Simulation summary

Within DFT-HSE06, substitutional B on the Si site near the a-SiO₂/a-InGaZnO₄ interface, model 2 (3.0 Å from interface 1 on the amorphous SiO₂ side) (remark: one site in one model; shallow levels aren't counted; includes a wider rearrangement of the stack) is found to have a stable charge with the Fermi level at the VBM of amorphous InGaZnO4 of 1 e and a stable charge with the Fermi level at the CBM of amorphous InGaZnO4 of -1 e. Within HISS, Al_Ga-F complex near the a-Al₂O₃/a-InGaZnO₄ interface (6.3 Å from interface 1 on the amorphous InGaZnO₄ side) (remark: one site in one model; shallow levels aren't counted) is found to have a stable charge with the Fermi level at the VBM of amorphous InGaZnO4 of 0.00 e and a stable charge with the Fermi level at the CBM of amorphous InGaZnO4 of -1 e.